Computed values

Within HSE06 hybrid DFT, an O vacancy near the a-Al2O3/ZnO(11-20) interface (at a depth of 2.3 Å in amorphous Al2O3 from interface 2, 3-fold coordinated by Al) (remark: one site in one model; shallow levels aren't counted; a nearby site is lower; a lower state of another sort isn't counted; a lower structure may be missing) is found to have a thermodynamically stable charge state for EF at the ZnO valence band maximum of 2 e and a stable charge state at the CBM of ZnO of 1 e.